Relaxed structures from a DFT study of these cases:
- a 2-atom Al cluster on bare TiC(100)
- a single Al adatom on bare TiC(100)
- a 3-atom Al cluster on bare TiC(100)
- a 4-atom Al cluster on bare TiC(100)
- a 5-atom Al cluster on bare TiC(100)
- a 6-atom Al cluster on bare TiC(100)

They can include metastable forms and reference structures, such as a clean host or a free molecule. Learned potentials proposed many of the starting structures, and made any amorphous part.

A slab (Al3C52Ti52), relaxed in r2SCAN+rVV10 with the first 52 atoms held:
107
Lattice="11.0156 0 0 0 11.0156 0 0 0 25" pbc="T T F"
C 0 0 2
Ti 2.118 0.424 2
C 4.237 0.847 2
Ti 6.355 1.271 2
C 8.474 1.695 2
Ti 10.592 2.118 2
C 1.695 2.542 2
Ti 3.813 2.966 2
C 5.932 3.389 2
Ti 8.05 3.813 2
C 10.168 4.237 2
Ti 1.271 4.66 2
C 3.389 5.084 2
Ti 5.508 5.508 2
C 7.626 5.932 2
Ti 9.745 6.355 2
C 0.847 6.779 2
Ti 2.966 7.202 2
C 5.084 7.626 2
Ti 7.202 8.05 2
C 9.321 8.474 2
Ti 0.424 8.897 2
C 2.542 9.321 2
Ti 4.66 9.745 2
C 6.779 10.168 2
Ti 8.897 10.592 2
Ti 0 0 4.16
C 2.118 0.424 4.16
Ti 4.237 0.847 4.16
C 6.355 1.271 4.16
Ti 8.474 1.695 4.16
C 10.592 2.118 4.16
Ti 1.695 2.542 4.16
C 3.813 2.966 4.16
Ti 5.932 3.389 4.16
C 8.05 3.813 4.16
Ti 10.168 4.237 4.16
C 1.271 4.66 4.16
Ti 3.389 5.084 4.16
C 5.508 5.508 4.16
Ti 7.626 5.932 4.16
C 9.745 6.355 4.16
Ti 0.847 6.779 4.16
C 2.966 7.202 4.16
Ti 5.084 7.626 4.16
C 7.202 8.05 4.16
Ti 9.321 8.474 4.16
C 0.424 8.897 4.16
Ti 2.542 9.321 4.16
C 4.66 9.745 4.16
Ti 6.779 10.168 4.16
C 8.897 10.592 4.16
C 0.001 0.001 6.34
Ti 2.117 0.425 6.313
C 4.237 0.846 6.328
Ti 6.355 1.271 6.292
C 8.473 1.696 6.328
Ti 10.593 2.117 6.313
C 1.694 2.541 6.34
Ti 3.817 2.969 6.295
C 5.931 3.39 6.317
Ti 8.047 3.815 6.296
C 10.167 4.236 6.327
Ti 1.272 4.665 6.294
C 3.392 5.089 6.316
Ti 5.509 5.511 6.293
C 7.625 5.931 6.316
Ti 9.742 6.357 6.292
C 0.847 6.779 6.316
Ti 2.968 7.201 6.292
C 5.085 7.627 6.316
Ti 7.201 8.047 6.293
C 9.318 8.469 6.316
Ti 0.423 8.893 6.294
C 2.543 9.322 6.327
Ti 4.663 9.743 6.296
C 6.779 10.168 6.317
Ti 8.894 10.588 6.295
Ti 4.271 0.853 8.4
Ti 8.439 1.689 8.4
Ti 1.741 2.608 8.426
Ti 5.933 3.399 8.395
Ti 10.16 4.271 8.398
Ti 3.403 5.102 8.392
Ti 7.62 5.932 8.396
Ti 0.847 6.779 8.394
Ti 5.09 7.626 8.396
Ti 9.307 8.455 8.392
Ti 2.55 9.287 8.398
Ti 6.777 10.159 8.395
Ti 10.97 10.95 8.426
C 2.158 0.4 8.541
C 6.355 1.271 8.494
C 10.553 2.142 8.54
C 3.828 2.986 8.49
C 8.037 3.824 8.497
C 1.283 4.681 8.492
C 5.51 5.513 8.495
C 9.741 6.353 8.493
C 2.969 7.204 8.493
C 7.2 8.045 8.495
C 0.412 8.877 8.492
C 4.673 9.734 8.497
C 8.882 10.571 8.49
Al 1.925 0.544 10.474
Al 10.784 1.995 10.474
Al 0.841 1.262 12.688

A slab (Al3C52Ti52, net moment 1.2 μB), relaxed in RPBE with the first 52 atoms held:
107
Lattice="11.0156 0 0 0 11.0156 0 0 0 25" pbc="T T F"
C 0 0 2
Ti 2.118 0.424 2
C 4.237 0.847 2
Ti 6.355 1.271 2
C 8.474 1.695 2
Ti 10.592 2.118 2
C 1.695 2.542 2
Ti 3.813 2.966 2
C 5.932 3.389 2
Ti 8.05 3.813 2
C 10.168 4.237 2
Ti 1.271 4.66 2
C 3.389 5.084 2
Ti 5.508 5.508 2
C 7.626 5.932 2
Ti 9.745 6.355 2
C 0.847 6.779 2
Ti 2.966 7.202 2
C 5.084 7.626 2
Ti 7.202 8.05 2
C 9.321 8.474 2
Ti 0.424 8.897 2
C 2.542 9.321 2
Ti 4.66 9.745 2
C 6.779 10.168 2
Ti 8.897 10.592 2
Ti 0 0 4.16
C 2.118 0.424 4.16
Ti 4.237 0.847 4.16
C 6.355 1.271 4.16
Ti 8.474 1.695 4.16
C 10.592 2.118 4.16
Ti 1.695 2.542 4.16
C 3.813 2.966 4.16
Ti 5.932 3.389 4.16
C 8.05 3.813 4.16
Ti 10.168 4.237 4.16
C 1.271 4.66 4.16
Ti 3.389 5.084 4.16
C 5.508 5.508 4.16
Ti 7.626 5.932 4.16
C 9.745 6.355 4.16
Ti 0.847 6.779 4.16
C 2.966 7.202 4.16
Ti 5.084 7.626 4.16
C 7.202 8.05 4.16
Ti 9.321 8.474 4.16
C 0.424 8.897 4.16
Ti 2.542 9.321 4.16
C 4.66 9.745 4.16
Ti 6.779 10.168 4.16
C 8.897 10.592 4.16
Ti 2.117 0.428 6.342
Ti 6.355 1.273 6.324
C 8.472 1.696 6.347
Ti 10.589 2.122 6.322
Ti 3.814 2.968 6.322
C 5.933 3.393 6.345
Ti 8.049 3.815 6.318
C 10.167 4.236 6.346
Ti 1.269 4.657 6.318
C 3.39 5.083 6.344
Ti 5.512 5.504 6.317
C 7.627 5.931 6.345
Ti 9.744 6.354 6.325
Ti 2.969 7.19 6.314
Ti 7.201 8.049 6.326
Ti 0.414 8.896 6.318
C 2.542 9.318 6.346
Ti 4.67 9.748 6.318
Ti 8.898 10.594 6.326
C 11.012 -0.001 6.366
C 4.24 0.847 6.364
C 1.694 2.544 6.356
C 0.843 6.78 6.357
C 5.089 7.629 6.357
C 9.325 8.476 6.363
C 6.774 10.168 6.364
Ti 8.464 1.707 8.447
Ti 5.94 3.4 8.449
Ti 10.159 4.238 8.448
Ti 3.395 5.08 8.444
Ti 7.63 5.929 8.449
Ti 2.55 9.275 8.395
Ti 10.98 0.036 8.474
Ti 4.258 0.893 8.471
Ti 1.688 2.576 8.463
Ti 0.845 6.743 8.459
C 2.973 7.177 8.544
Ti 5.098 7.592 8.458
Ti 9.298 8.467 8.466
Ti 6.8 10.176 8.467
C 2.115 0.438 8.58
C 6.363 1.292 8.567
C 10.576 2.132 8.566
C 3.822 2.983 8.566
C 8.048 3.818 8.569
C 1.268 4.662 8.568
C 5.512 5.51 8.571
C 9.736 6.34 8.564
C 7.217 8.04 8.569
C 8.88 10.603 8.571
C 0.408 8.877 8.659
C 4.683 9.735 8.659
Al 2.108 0.48 10.637
Al 0.881 9.147 10.609
Al 4.14 9.8 10.607

A slab (Al3C52Ti52), relaxed in PBEsol with the first 52 atoms held:
107
Lattice="11.0156 0 0 0 11.0156 0 0 0 25" pbc="T T F"
C 0 0 2
Ti 2.118 0.424 2
C 4.237 0.847 2
Ti 6.355 1.271 2
C 8.474 1.695 2
Ti 10.592 2.118 2
C 1.695 2.542 2
Ti 3.813 2.966 2
C 5.932 3.389 2
Ti 8.05 3.813 2
C 10.168 4.237 2
Ti 1.271 4.66 2
C 3.389 5.084 2
Ti 5.508 5.508 2
C 7.626 5.932 2
Ti 9.745 6.355 2
C 0.847 6.779 2
Ti 2.966 7.202 2
C 5.084 7.626 2
Ti 7.202 8.05 2
C 9.321 8.474 2
Ti 0.424 8.897 2
C 2.542 9.321 2
Ti 4.66 9.745 2
C 6.779 10.168 2
Ti 8.897 10.592 2
Ti 0 0 4.16
C 2.118 0.424 4.16
Ti 4.237 0.847 4.16
C 6.355 1.271 4.16
Ti 8.474 1.695 4.16
C 10.592 2.118 4.16
Ti 1.695 2.542 4.16
C 3.813 2.966 4.16
Ti 5.932 3.389 4.16
C 8.05 3.813 4.16
Ti 10.168 4.237 4.16
C 1.271 4.66 4.16
Ti 3.389 5.084 4.16
C 5.508 5.508 4.16
Ti 7.626 5.932 4.16
C 9.745 6.355 4.16
Ti 0.847 6.779 4.16
C 2.966 7.202 4.16
Ti 5.084 7.626 4.16
C 7.202 8.05 4.16
Ti 9.321 8.474 4.16
C 0.424 8.897 4.16
Ti 2.542 9.321 4.16
C 4.66 9.745 4.16
Ti 6.779 10.168 4.16
C 8.897 10.592 4.16
C 11.011 0.001 6.31
Ti 2.118 0.427 6.289
C 4.24 0.848 6.308
Ti 6.356 1.275 6.274
C 8.471 1.698 6.293
Ti 10.588 2.124 6.273
C 1.694 2.544 6.302
Ti 3.815 2.97 6.272
C 5.933 3.394 6.292
Ti 8.049 3.816 6.27
C 10.167 4.237 6.292
Ti 1.268 4.658 6.27
C 3.39 5.082 6.291
Ti 5.513 5.504 6.269
C 7.627 5.932 6.292
Ti 9.743 6.354 6.276
C 0.842 6.779 6.303
Ti 2.969 7.186 6.264
C 5.09 7.628 6.304
Ti 7.202 8.049 6.277
C 9.325 8.476 6.309
Ti 0.413 8.895 6.27
C 2.542 9.317 6.285
Ti 4.671 9.747 6.271
C 6.775 10.168 6.309
Ti 8.897 10.595 6.276
Ti 8.464 1.71 8.35
Ti 3.394 5.08 8.347
Ti 2.552 9.265 8.29
Ti 10.975 0.043 8.369
Ti 4.26 0.901 8.367
Ti 1.687 2.579 8.363
Ti 5.94 3.402 8.352
Ti 10.159 4.24 8.351
Ti 7.63 5.929 8.351
Ti 0.844 6.742 8.361
C 2.973 7.175 8.439
Ti 5.098 7.59 8.36
Ti 9.296 8.468 8.366
Ti 6.801 10.178 8.367
C 2.116 0.432 8.472
C 6.364 1.296 8.457
C 10.576 2.134 8.459
C 3.822 2.984 8.46
C 8.047 3.82 8.459
C 1.268 4.663 8.458
C 5.513 5.512 8.46
C 9.737 6.341 8.458
C 7.216 8.041 8.461
C 0.403 8.876 8.537
C 4.687 9.736 8.535
C 8.879 10.606 8.461
Al 0.908 9.233 10.421
Al 4.088 9.864 10.418
Al 2.099 0.542 10.488

A slab (Al3C52Ti52), relaxed in RPBE with the first 52 atoms held:
107
Lattice="11.0156 0 0 0 11.0156 0 0 0 25" pbc="T T F"
C 0 0 2
Ti 2.118 0.424 2
C 4.237 0.847 2
Ti 6.355 1.271 2
C 8.474 1.695 2
Ti 10.592 2.118 2
C 1.695 2.542 2
Ti 3.813 2.966 2
C 5.932 3.389 2
Ti 8.05 3.813 2
C 10.168 4.237 2
Ti 1.271 4.66 2
C 3.389 5.084 2
Ti 5.508 5.508 2
C 7.626 5.932 2
Ti 9.745 6.355 2
C 0.847 6.779 2
Ti 2.966 7.202 2
C 5.084 7.626 2
Ti 7.202 8.05 2
C 9.321 8.474 2
Ti 0.424 8.897 2
C 2.542 9.321 2
Ti 4.66 9.745 2
C 6.779 10.168 2
Ti 8.897 10.592 2
Ti 0 0 4.16
C 2.118 0.424 4.16
Ti 4.237 0.847 4.16
C 6.355 1.271 4.16
Ti 8.474 1.695 4.16
C 10.592 2.118 4.16
Ti 1.695 2.542 4.16
C 3.813 2.966 4.16
Ti 5.932 3.389 4.16
C 8.05 3.813 4.16
Ti 10.168 4.237 4.16
C 1.271 4.66 4.16
Ti 3.389 5.084 4.16
C 5.508 5.508 4.16
Ti 7.626 5.932 4.16
C 9.745 6.355 4.16
Ti 0.847 6.779 4.16
C 2.966 7.202 4.16
Ti 5.084 7.626 4.16
C 7.202 8.05 4.16
Ti 9.321 8.474 4.16
C 0.424 8.897 4.16
Ti 2.542 9.321 4.16
C 4.66 9.745 4.16
Ti 6.779 10.168 4.16
C 8.897 10.592 4.16
Ti 2.118 0.424 6.339
Ti 6.355 1.271 6.319
Ti 10.593 2.118 6.339
Ti 3.817 2.969 6.321
C 5.932 3.39 6.345
Ti 8.048 3.814 6.322
Ti 1.272 4.664 6.32
C 3.392 5.088 6.344
Ti 5.509 5.51 6.318
C 7.626 5.931 6.344
Ti 9.742 6.356 6.318
C 0.847 6.779 6.344
Ti 2.968 7.201 6.317
C 5.085 7.627 6.344
Ti 7.201 8.047 6.318
C 9.319 8.469 6.344
Ti 0.422 8.893 6.321
Ti 4.662 9.743 6.322
C 6.779 10.168 6.345
Ti 8.894 10.589 6.321
C 0 0 6.372
C 4.236 0.846 6.358
C 8.474 1.696 6.358
C 1.695 2.542 6.371
C 10.167 4.235 6.357
C 2.543 9.323 6.357
Ti 5.934 3.399 8.447
Ti 3.403 5.101 8.444
Ti 7.621 5.932 8.449
Ti 0.847 6.779 8.446
Ti 5.089 7.625 8.449
Ti 9.307 8.457 8.444
Ti 6.776 10.159 8.447
Ti 4.269 0.854 8.457
Ti 8.44 1.688 8.456
Ti 1.738 2.604 8.478
Ti 10.162 4.269 8.454
Ti 2.548 9.287 8.453
Ti 10.974 10.955 8.482
C 2.152 0.403 8.617
C 6.355 1.271 8.567
C 10.558 2.139 8.617
C 3.829 2.987 8.56
C 8.037 3.824 8.57
C 1.282 4.682 8.561
C 5.51 5.513 8.568
C 9.741 6.354 8.566
C 2.969 7.204 8.566
C 7.2 8.045 8.568
C 0.413 8.876 8.562
C 4.674 9.733 8.57
C 8.881 10.571 8.56
Al 1.938 0.537 10.585
Al 10.773 2.006 10.584
Al 0.76 1.142 12.864

A slab (Al3C52Ti52), relaxed in PBEsol with the first 52 atoms held:
107
Lattice="11.0156 0 0 0 11.0156 0 0 0 25" pbc="T T F"
C 0 0 2
Ti 2.118 0.424 2
C 4.237 0.847 2
Ti 6.355 1.271 2
C 8.474 1.695 2
Ti 10.592 2.118 2
C 1.695 2.542 2
Ti 3.813 2.966 2
C 5.932 3.389 2
Ti 8.05 3.813 2
C 10.168 4.237 2
Ti 1.271 4.66 2
C 3.389 5.084 2
Ti 5.508 5.508 2
C 7.626 5.932 2
Ti 9.745 6.355 2
C 0.847 6.779 2
Ti 2.966 7.202 2
C 5.084 7.626 2
Ti 7.202 8.05 2
C 9.321 8.474 2
Ti 0.424 8.897 2
C 2.542 9.321 2
Ti 4.66 9.745 2
C 6.779 10.168 2
Ti 8.897 10.592 2
Ti 0 0 4.16
C 2.118 0.424 4.16
Ti 4.237 0.847 4.16
C 6.355 1.271 4.16
Ti 8.474 1.695 4.16
C 10.592 2.118 4.16
Ti 1.695 2.542 4.16
C 3.813 2.966 4.16
Ti 5.932 3.389 4.16
C 8.05 3.813 4.16
Ti 10.168 4.237 4.16
C 1.271 4.66 4.16
Ti 3.389 5.084 4.16
C 5.508 5.508 4.16
Ti 7.626 5.932 4.16
C 9.745 6.355 4.16
Ti 0.847 6.779 4.16
C 2.966 7.202 4.16
Ti 5.084 7.626 4.16
C 7.202 8.05 4.16
Ti 9.321 8.474 4.16
C 0.424 8.897 4.16
Ti 2.542 9.321 4.16
C 4.66 9.745 4.16
Ti 6.779 10.168 4.16
C 8.897 10.592 4.16
C -0.001 -0.001 6.313
Ti 2.118 0.424 6.29
C 4.237 0.846 6.302
Ti 6.355 1.271 6.271
C 8.473 1.696 6.302
Ti 10.592 2.118 6.289
C 1.696 2.543 6.313
Ti 3.817 2.97 6.272
C 5.932 3.39 6.292
Ti 8.047 3.815 6.273
C 10.167 4.236 6.301
Ti 1.272 4.665 6.272
C 3.392 5.088 6.291
Ti 5.509 5.51 6.271
C 7.626 5.931 6.291
Ti 9.742 6.356 6.271
C 0.847 6.779 6.292
Ti 2.968 7.201 6.271
C 5.085 7.627 6.291
Ti 7.201 8.047 6.271
C 9.318 8.469 6.291
Ti 0.422 8.892 6.272
C 2.543 9.322 6.301
Ti 4.663 9.743 6.273
C 6.779 10.168 6.292
Ti 8.893 10.588 6.272
Ti 3.402 5.1 8.349
Ti 9.308 8.458 8.349
Ti 4.267 0.854 8.358
Ti 8.443 1.688 8.358
Ti 1.737 2.602 8.377
Ti 5.934 3.398 8.351
Ti 10.163 4.267 8.356
Ti 7.622 5.932 8.352
Ti 0.847 6.779 8.351
Ti 5.089 7.625 8.352
Ti 2.547 9.29 8.356
Ti 6.776 10.16 8.351
Ti 10.974 10.956 8.377
C 2.155 0.402 8.484
C 6.355 1.271 8.457
C 10.556 2.14 8.484
C 3.829 2.986 8.454
C 8.038 3.824 8.462
C 1.282 4.681 8.457
C 5.51 5.513 8.459
C 9.741 6.355 8.457
C 2.969 7.203 8.457
C 7.2 8.045 8.459
C 0.413 8.877 8.457
C 4.673 9.734 8.462
C 8.881 10.572 8.454
Al 1.932 0.541 10.423
Al 10.779 2.002 10.423
Al 0.847 1.271 12.659

A slab (Al4C52Ti52), relaxed in r2SCAN+rVV10 with the first 52 atoms held:
108
Lattice="11.0156 0 0 0 11.0156 0 0 0 25" pbc="T T F"
C 0 0 2
Ti 2.118 0.424 2
C 4.237 0.847 2
Ti 6.355 1.271 2
C 8.474 1.695 2
Ti 10.592 2.118 2
C 1.695 2.542 2
Ti 3.813 2.966 2
C 5.932 3.389 2
Ti 8.05 3.813 2
C 10.168 4.237 2
Ti 1.271 4.66 2
C 3.389 5.084 2
Ti 5.508 5.508 2
C 7.626 5.932 2
Ti 9.745 6.355 2
C 0.847 6.779 2
Ti 2.966 7.202 2
C 5.084 7.626 2
Ti 7.202 8.05 2
C 9.321 8.474 2
Ti 0.424 8.897 2
C 2.542 9.321 2
Ti 4.66 9.745 2
C 6.779 10.168 2
Ti 8.897 10.592 2
Ti 0 0 4.16
C 2.118 0.424 4.16
Ti 4.237 0.847 4.16
C 6.355 1.271 4.16
Ti 8.474 1.695 4.16
C 10.592 2.118 4.16
Ti 1.695 2.542 4.16
C 3.813 2.966 4.16
Ti 5.932 3.389 4.16
C 8.05 3.813 4.16
Ti 10.168 4.237 4.16
C 1.271 4.66 4.16
Ti 3.389 5.084 4.16
C 5.508 5.508 4.16
Ti 7.626 5.932 4.16
C 9.745 6.355 4.16
Ti 0.847 6.779 4.16
C 2.966 7.202 4.16
Ti 5.084 7.626 4.16
C 7.202 8.05 4.16
Ti 9.321 8.474 4.16
C 0.424 8.897 4.16
Ti 2.542 9.321 4.16
C 4.66 9.745 4.16
Ti 6.779 10.168 4.16
C 8.897 10.592 4.16
C 0.001 0 6.331
Ti 2.1 0.419 6.297
C 4.237 0.847 6.298
Ti 6.373 1.275 6.297
C 8.473 1.695 6.331
Ti 10.593 2.122 6.296
C 1.688 2.546 6.331
Ti 3.809 2.984 6.297
C 5.936 3.396 6.331
Ti 8.05 3.818 6.297
C 10.168 4.238 6.319
Ti 1.266 4.66 6.297
C 3.389 5.083 6.331
Ti 5.512 5.507 6.296
C 7.627 5.932 6.319
Ti 9.745 6.355 6.293
C 0.846 6.778 6.319
Ti 2.962 7.203 6.296
C 5.084 7.627 6.331
Ti 7.208 8.05 6.297
C 9.322 8.473 6.319
Ti 0.424 8.892 6.297
C 2.538 9.315 6.331
Ti 4.665 9.727 6.297
C 6.785 10.164 6.331
Ti 8.896 10.588 6.296
Ti 4.237 0.847 8.28
Ti 8.504 1.705 8.404
Ti 1.66 2.567 8.43
Ti 5.956 3.424 8.429
Ti 10.161 4.248 8.396
Ti 3.379 5.114 8.404
Ti 7.637 5.939 8.396
Ti 0.837 6.771 8.396
Ti 5.094 7.596 8.404
Ti 9.328 8.463 8.396
Ti 2.517 9.286 8.43
Ti 6.813 10.143 8.43
Ti 10.985 11.005 8.404
C 2.1 0.419 8.51
C 6.374 1.276 8.51
C 10.576 2.126 8.499
C 3.809 2.984 8.51
C 8.061 3.828 8.5
C 1.256 4.671 8.501
C 5.515 5.524 8.499
C 9.745 6.355 8.496
C 2.958 7.186 8.499
C 7.218 8.039 8.5
C 0.413 8.882 8.5
C 4.665 9.726 8.51
C 8.913 10.584 8.499
Al 2.441 0.486 10.472
Al 6.033 1.209 10.472
Al 3.876 2.64 10.471
Al 4.598 10.071 10.471

A slab (Al4C52Ti52, net moment 0.4 μB), relaxed in r2SCAN+rVV10 with the first 52 atoms held:
108
Lattice="11.0156 0 0 0 11.0156 0 0 0 25" pbc="T T F"
C 0 0 2
Ti 2.118 0.424 2
C 4.237 0.847 2
Ti 6.355 1.271 2
C 8.474 1.695 2
Ti 10.592 2.118 2
C 1.695 2.542 2
Ti 3.813 2.966 2
C 5.932 3.389 2
Ti 8.05 3.813 2
C 10.168 4.237 2
Ti 1.271 4.66 2
C 3.389 5.084 2
Ti 5.508 5.508 2
C 7.626 5.932 2
Ti 9.745 6.355 2
C 0.847 6.779 2
Ti 2.966 7.202 2
C 5.084 7.626 2
Ti 7.202 8.05 2
C 9.321 8.474 2
Ti 0.424 8.897 2
C 2.542 9.321 2
Ti 4.66 9.745 2
C 6.779 10.168 2
Ti 8.897 10.592 2
Ti 0 0 4.16
C 2.118 0.424 4.16
Ti 4.237 0.847 4.16
C 6.355 1.271 4.16
Ti 8.474 1.695 4.16
C 10.592 2.118 4.16
Ti 1.695 2.542 4.16
C 3.813 2.966 4.16
Ti 5.932 3.389 4.16
C 8.05 3.813 4.16
Ti 10.168 4.237 4.16
C 1.271 4.66 4.16
Ti 3.389 5.084 4.16
C 5.508 5.508 4.16
Ti 7.626 5.932 4.16
C 9.745 6.355 4.16
Ti 0.847 6.779 4.16
C 2.966 7.202 4.16
Ti 5.084 7.626 4.16
C 7.202 8.05 4.16
Ti 9.321 8.474 4.16
C 0.424 8.897 4.16
Ti 2.542 9.321 4.16
C 4.66 9.745 4.16
Ti 6.779 10.168 4.16
C 8.897 10.592 4.16
Ti 2.119 0.425 6.297
C 4.23 0.847 6.337
Ti 6.355 1.276 6.309
C 8.48 1.697 6.335
Ti 10.593 2.122 6.298
C 1.693 2.542 6.32
Ti 3.807 2.97 6.291
C 5.93 3.393 6.324
Ti 8.054 3.819 6.291
C 10.169 4.239 6.319
Ti 1.27 4.66 6.291
C 3.387 5.081 6.316
Ti 5.506 5.506 6.288
C 7.627 5.931 6.319
Ti 9.749 6.35 6.291
C 0.848 6.776 6.316
Ti 2.964 7.198 6.295
C 5.079 7.627 6.328
Ti 7.205 8.04 6.29
C 9.327 8.475 6.329
Ti 0.423 8.893 6.296
C 2.547 9.32 6.334
Ti 4.651 9.741 6.292
C 6.779 10.167 6.315
Ti 8.906 10.593 6.293
C 11.012 11.013 6.336
Ti 6.786 10.131 8.332
Ti 0.032 0.005 8.409
Ti 4.2 0.881 8.419
Ti 8.498 1.739 8.416
Ti 1.686 2.553 8.396
Ti 5.924 3.428 8.392
Ti 10.177 4.245 8.398
Ti 3.379 5.081 8.393
Ti 7.631 5.929 8.394
Ti 0.853 6.768 8.394
Ti 5.076 7.577 8.404
Ti 9.345 8.428 8.405
Ti 2.512 9.304 8.407
C 2.104 0.429 8.501
C 6.347 1.307 8.481
C 10.601 2.133 8.497
C 3.8 2.975 8.496
C 8.057 3.827 8.5
C 1.269 4.66 8.497
C 5.503 5.507 8.491
C 9.751 6.353 8.496
C 2.956 7.181 8.494
C 7.21 8.028 8.499
C 0.442 8.882 8.497
C 4.632 9.724 8.579
C 8.932 10.587 8.578
Al 6.385 1.141 10.43
Al 5.154 9.742 10.473
Al 8.445 10.395 10.472
Al 6.727 10.439 12.383

A slab (Al4C52Ti52), relaxed in RPBE with the first 52 atoms held:
108
Lattice="11.0156 0 0 0 11.0156 0 0 0 25" pbc="T T F"
C 0 0 2
Ti 2.118 0.424 2
C 4.237 0.847 2
Ti 6.355 1.271 2
C 8.474 1.695 2
Ti 10.592 2.118 2
C 1.695 2.542 2
Ti 3.813 2.966 2
C 5.932 3.389 2
Ti 8.05 3.813 2
C 10.168 4.237 2
Ti 1.271 4.66 2
C 3.389 5.084 2
Ti 5.508 5.508 2
C 7.626 5.932 2
Ti 9.745 6.355 2
C 0.847 6.779 2
Ti 2.966 7.202 2
C 5.084 7.626 2
Ti 7.202 8.05 2
C 9.321 8.474 2
Ti 0.424 8.897 2
C 2.542 9.321 2
Ti 4.66 9.745 2
C 6.779 10.168 2
Ti 8.897 10.592 2
Ti 0 0 4.16
C 2.118 0.424 4.16
Ti 4.237 0.847 4.16
C 6.355 1.271 4.16
Ti 8.474 1.695 4.16
C 10.592 2.118 4.16
Ti 1.695 2.542 4.16
C 3.813 2.966 4.16
Ti 5.932 3.389 4.16
C 8.05 3.813 4.16
Ti 10.168 4.237 4.16
C 1.271 4.66 4.16
Ti 3.389 5.084 4.16
C 5.508 5.508 4.16
Ti 7.626 5.932 4.16
C 9.745 6.355 4.16
Ti 0.847 6.779 4.16
C 2.966 7.202 4.16
Ti 5.084 7.626 4.16
C 7.202 8.05 4.16
Ti 9.321 8.474 4.16
C 0.424 8.897 4.16
Ti 2.542 9.321 4.16
C 4.66 9.745 4.16
Ti 6.779 10.168 4.16
C 8.897 10.592 4.16
Ti 2.102 0.42 6.325
C 4.237 0.847 6.333
Ti 6.371 1.275 6.325
Ti 10.593 2.122 6.324
Ti 3.809 2.982 6.325
Ti 8.05 3.817 6.323
C 10.167 4.238 6.345
Ti 1.267 4.661 6.323
Ti 5.511 5.507 6.324
C 7.627 5.932 6.345
Ti 9.745 6.355 6.318
C 0.846 6.778 6.345
Ti 2.962 7.203 6.324
Ti 7.207 8.05 6.323
C 9.322 8.473 6.345
Ti 0.423 8.893 6.323
Ti 4.664 9.728 6.325
Ti 8.896 10.588 6.324
C 0.001 0 6.358
C 8.473 1.695 6.358
C 1.688 2.546 6.36
C 5.936 3.396 6.36
C 3.389 5.083 6.358
C 5.085 7.627 6.358
C 2.538 9.314 6.36
C 6.785 10.164 6.36
Ti 4.237 0.847 8.341
Ti 10.162 4.247 8.447
Ti 7.636 5.938 8.447
Ti 0.837 6.773 8.447
Ti 9.327 8.463 8.447
Ti 8.502 1.704 8.458
Ti 1.662 2.566 8.486
Ti 5.955 3.422 8.486
Ti 3.38 5.113 8.458
Ti 5.094 7.598 8.458
Ti 2.519 9.288 8.486
Ti 6.811 10.145 8.486
Ti 10.987 11.006 8.458
C 2.099 0.419 8.578
C 6.375 1.276 8.578
C 10.575 2.127 8.573
C 3.808 2.986 8.578
C 8.061 3.831 8.574
C 1.254 4.672 8.574
C 5.516 5.525 8.573
C 9.745 6.355 8.568
C 2.957 7.185 8.573
C 7.22 8.039 8.574
C 0.412 8.88 8.574
C 4.665 9.725 8.578
C 8.915 10.583 8.573
Al 2.428 0.483 10.575
Al 6.046 1.212 10.574
Al 3.873 2.654 10.574
Al 4.6 10.057 10.574

A slab (Al4C52Ti52), relaxed in PBEsol with the first 52 atoms held:
108
Lattice="11.0156 0 0 0 11.0156 0 0 0 25" pbc="T T F"
C 0 0 2
Ti 2.118 0.424 2
C 4.237 0.847 2
Ti 6.355 1.271 2
C 8.474 1.695 2
Ti 10.592 2.118 2
C 1.695 2.542 2
Ti 3.813 2.966 2
C 5.932 3.389 2
Ti 8.05 3.813 2
C 10.168 4.237 2
Ti 1.271 4.66 2
C 3.389 5.084 2
Ti 5.508 5.508 2
C 7.626 5.932 2
Ti 9.745 6.355 2
C 0.847 6.779 2
Ti 2.966 7.202 2
C 5.084 7.626 2
Ti 7.202 8.05 2
C 9.321 8.474 2
Ti 0.424 8.897 2
C 2.542 9.321 2
Ti 4.66 9.745 2
C 6.779 10.168 2
Ti 8.897 10.592 2
Ti 0 0 4.16
C 2.118 0.424 4.16
Ti 4.237 0.847 4.16
C 6.355 1.271 4.16
Ti 8.474 1.695 4.16
C 10.592 2.118 4.16
Ti 1.695 2.542 4.16
C 3.813 2.966 4.16
Ti 5.932 3.389 4.16
C 8.05 3.813 4.16
Ti 10.168 4.237 4.16
C 1.271 4.66 4.16
Ti 3.389 5.084 4.16
C 5.508 5.508 4.16
Ti 7.626 5.932 4.16
C 9.745 6.355 4.16
Ti 0.847 6.779 4.16
C 2.966 7.202 4.16
Ti 5.084 7.626 4.16
C 7.202 8.05 4.16
Ti 9.321 8.474 4.16
C 0.424 8.897 4.16
Ti 2.542 9.321 4.16
C 4.66 9.745 4.16
Ti 6.779 10.168 4.16
C 8.897 10.592 4.16
C 0 0 6.305
Ti 2.099 0.419 6.277
C 4.237 0.847 6.27
Ti 6.374 1.275 6.277
C 8.474 1.695 6.305
Ti 10.592 2.122 6.276
C 1.687 2.547 6.306
Ti 3.809 2.984 6.276
C 5.937 3.397 6.306
Ti 8.051 3.818 6.276
C 10.168 4.238 6.294
Ti 1.266 4.662 6.275
C 3.389 5.084 6.305
Ti 5.512 5.508 6.276
C 7.627 5.932 6.294
Ti 9.745 6.355 6.272
C 0.847 6.778 6.294
Ti 2.962 7.203 6.276
C 5.085 7.626 6.305
Ti 7.207 8.049 6.276
C 9.322 8.473 6.294
Ti 0.422 8.893 6.276
C 2.537 9.313 6.306
Ti 4.665 9.726 6.277
C 6.786 10.163 6.306
Ti 8.897 10.588 6.276
Ti 4.237 0.847 8.238
Ti 8.501 1.703 8.364
Ti 1.665 2.564 8.386
Ti 5.954 3.42 8.386
Ti 10.163 4.247 8.354
Ti 3.381 5.112 8.364
Ti 7.636 5.937 8.354
Ti 0.838 6.774 8.354
Ti 5.093 7.599 8.364
Ti 9.326 8.464 8.354
Ti 2.52 9.291 8.386
Ti 6.809 10.146 8.386
Ti 10.988 11.007 8.364
C 2.1 0.42 8.459
C 6.373 1.275 8.459
C 10.576 2.126 8.462
C 3.809 2.984 8.459
C 8.061 3.829 8.464
C 1.255 4.672 8.464
C 5.516 5.524 8.462
C 9.745 6.355 8.458
C 2.958 7.186 8.462
C 7.219 8.039 8.464
C 0.412 8.881 8.464
C 4.665 9.726 8.459
C 8.914 10.584 8.462
Al 2.436 0.485 10.424
Al 6.037 1.21 10.424
Al 3.875 2.646 10.423
Al 4.598 10.065 10.424
